Simulation summary

orthorhombic V3Ru (space group Immm) by r²SCAN => bulk resistivity times mean free path along the axis where the product is largest 9.49 ×10⁻¹⁶ Ω m²
Y2Cu2Sb (space group P4/mbm) by r²SCAN => bulk resistivity times mean free path along the axis where the product is largest 32.5 ×10⁻¹⁶ Ω m²